First-principles data

Task: estimate the GGA-PBE result for Ag substituting for Pd in cubic Laves phase SrPd2 (Fd-3m) (1 in 16).
Answer: density of states within about 0.4 eV of the Fermi level 0.440 states/eV per atom

Task: estimate the GGA-PBEsol result for Hf3ScN (#63) (remark: doubtful: the average over energy may be far from the value at the Fermi level itself, and can even change the other way).
Answer: density of states within about 0.4 eV of the Fermi level 0.646 states/eV per atom

Task: estimate the PW91 result for ZnAuTi4 (#12).
Answer: density of states within about 0.4 eV of the Fermi level 0.815 states/eV per atom

Task: estimate the revPBE result for TiNbN2 (#123).
Answer: density of states within about 0.4 eV of the Fermi level 0.447 states/eV per atom

Q: What does GGA-PBE give for a substitutional Se impurity at the S site (Se_S) (8-fold site) in Cu4RbS3 (#123) (1/12 substitution) (remark: doubtful)?
A: The density of states within about 0.4 eV of the Fermi level is 0.403 states/eV per atom.

Task: estimate the GGA-PBEsol result for a sheet of YCI.
Answer: density of states within about 0.4 eV of the Fermi level 0.245 states/eV per atom

Q: What does DFT-LDA give for the neutral Hf self-interstitial (Hf_i) in Ni2Hf3Si3 (#63) (cell size N_atoms = 48)?
A: The density of states within about 0.4 eV of the Fermi level is 0.485 states/eV per atom.

Q: What does PW91 give for α-WSi2?
A: The density of states within about 0.4 eV of the Fermi level is 0.138 states/eV per atom.

Task: estimate the GGA-PBE result for TaScLiS4 (#10).
Answer: density of states within about 0.4 eV of the Fermi level 0.270 states/eV per atom

Task: estimate the MS2 result for the neutral W vacancy (V_W) in WGeSi (#107) (cell size N_atoms = 27).
Answer: density of states within about 0.4 eV of the Fermi level 0.188 states/eV per atom

When Ni (Fm-3m) is measured, the ordered moment is 0.6 μB (fcc, for Ni, 0 K, neutron diffraction).
Q: What does AM05 give for Ni (Fm-3m)?
A: The density of states within about 0.4 eV of the Fermi level is 1.497 states/eV per atom, the spin polarisation near the Fermi level is -69.82 % and the largest spin moment on one atom is 0.685 μB.

Task: estimate the DFT-LDA result for a substitutional Sb impurity at the Cu site (Sb_Cu) in a sheet of CuSnO2 (doped with 11.1% antimony).
Answer: density of states within about 0.4 eV of the Fermi level 0.212 states/eV per atom